Task: estimate the GGA-PBE result for scandium boride (ScB4) (P4/mbm, tetragonal).
Answer: mean atomic volume 9.4 Å³ per atom